Cd4 Mn1 Pd5 (P4/mmm) by SevenNet-l3i5 (machine-learned potential) (remark: not the ground state) -> elastic stiffness coefficient c44 43.57 GPa, Hill-averaged Poisson ratio 0.386, longitudinal sound velocity v_l (polycrystalline) 3.824 km/s, S-wave velocity of the polycrystalline material 1.646 km/s, Debye characteristic temperature from elastic data 214.6 K
Al7 As1 Sb6 (I-4m2) by PET-OMat-S (machine-learned potential) -> elastic stiffness coefficient c44 37.48 GPa, Hill-averaged Poisson ratio 0.260, H_V (empirical estimate) 4.382 GPa, longitudinal sound velocity v_l (polycrystalline) 4.706 km/s, S-wave velocity of the polycrystalline material 2.681 km/s, Debye characteristic temperature from elastic data 288.1 K
As1 Ba2 Ca1 N1 (P4/mmm) by PET-OMat-S (machine-learned potential) -> elastic stiffness coefficient c44 32.75 GPa, Hill-averaged Poisson ratio 0.204, longitudinal sound velocity v_l (polycrystalline) 4.370 km/s, S-wave velocity of the polycrystalline material 2.665 km/s, Debye characteristic temperature from elastic data 284.0 K
Co3 Cu2 Ni1 (P4mm) by EAM (force field) -> elastic stiffness coefficient c44 93.71 GPa, Hill-averaged Poisson ratio 0.315, longitudinal sound velocity v_l (polycrystalline) 5.123 km/s, S-wave velocity of the polycrystalline material 2.662 km/s, Debye characteristic temperature from elastic data 394.7 K
BaAl2ZrO6 (R-3) by SevenNet-l3i5+D3(BJ) (machine-learned potential) -> elastic stiffness coefficient c44 24.72 GPa, Hill-averaged Poisson ratio 0.300, longitudinal sound velocity v_l (polycrystalline) 6.303 km/s, S-wave velocity of the polycrystalline material 3.369 km/s, Debye characteristic temperature from elastic data 457.6 K
PtPd6Cu (P4/mmm) by PET-OMat-S (machine-learned potential) -> elastic stiffness coefficient c44 69.20 GPa, Hill-averaged Poisson ratio 0.379, longitudinal sound velocity v_l (polycrystalline) 4.312 km/s, S-wave velocity of the polycrystalline material 1.903 km/s, Debye characteristic temperature from elastic data 259.8 K
C4 Nb6 Ta1 V1 (P3m1) by PET-OMAD-S (machine-learned potential) -> elastic stiffness coefficient c44 33.07 GPa, Hill-averaged Poisson ratio 0.356, longitudinal sound velocity v_l (polycrystalline) 5.674 km/s, S-wave velocity of the polycrystalline material 2.684 km/s, Debye characteristic temperature from elastic data 378.5 K
Ba1 Fe1 O6 Sb2 (R3) by DFT-PBEsol -> elastic stiffness coefficient c44 27.37 GPa, highest spin moment of any atom 3.662 μ_B, Hill-averaged Poisson ratio 0.374
Au4 Cu3 (I4/mmm) by PET-MAD-S 1.6 (machine-learned potential) (remark: doubtful: it relaxed to a cell whose proportions differ from the given one's by over 8%) -> elastic stiffness coefficient c44 49.09 GPa, Hill-averaged Poisson ratio 0.385, longitudinal sound velocity v_l (polycrystalline) 3.292 km/s, S-wave velocity of the polycrystalline material 1.427 km/s, Debye characteristic temperature from elastic data 194.1 K
Al1 Li1 Ni1 Sc1 (F-43m) by BEEF-vdW -> elastic stiffness coefficient c44 60.15 GPa, Hill-averaged Poisson ratio 0.256, longitudinal sound velocity v_l (polycrystalline) 6.390 km/s, S-wave velocity of the polycrystalline material 3.658 km/s, Debye characteristic temperature from elastic data 492.4 K
C2 N2 Ta1 Ti3 (R-3m) by PET-OMAD-S (machine-learned potential) -> elastic stiffness coefficient c44 196.1 GPa, Hill-averaged Poisson ratio 0.235, longitudinal sound velocity v_l (polycrystalline) 7.827 km/s, S-wave velocity of the polycrystalline material 4.604 km/s, Debye characteristic temperature from elastic data 708.4 K
Ag1 Al1 Hf1 Pd1 (F-43m) by HISS -> elastic stiffness coefficient c44 62.74 GPa, Hill-averaged Poisson ratio 0.393
Co2 Ga3 Ta3 (P-62m) by PET-OMat-S (machine-learned potential) -> elastic stiffness coefficient c44 99.66 GPa, Hill-averaged Poisson ratio 0.331, longitudinal sound velocity v_l (polycrystalline) 4.655 km/s, S-wave velocity of the polycrystalline material 2.340 km/s, Debye characteristic temperature from elastic data 314.6 K
Ir7Ni (Fm-3m) by DFT (r2SCAN) -> elastic stiffness coefficient c44 254.9 GPa, highest spin moment of any atom 1.107 μ_B, Hill-averaged Poisson ratio 0.248, longitudinal sound velocity v_l (polycrystalline) 5.535 km/s, S-wave velocity of the polycrystalline material 3.203 km/s, Debye characteristic temperature from elastic data 439.4 K
As1 B4 P2 Sb1 (P3m1) by GFN1-xTB (tight binding) -> elastic stiffness coefficient c44 91.48 GPa, Hill-averaged Poisson ratio 0.192, H_V (empirical estimate) 17.71 GPa, longitudinal sound velocity v_l (polycrystalline) 8.095 km/s, S-wave velocity of the polycrystalline material 4.998 km/s, Debye characteristic temperature from elastic data 692.0 K
Fe2 Sb3 (R-3c) by DFT-PBEsol -> elastic stiffness coefficient c44 98.06 GPa, Hill-averaged Poisson ratio 0.331, longitudinal sound velocity v_l (polycrystalline) 4.590 km/s, S-wave velocity of the polycrystalline material 2.306 km/s, Debye characteristic temperature from elastic data 289.9 K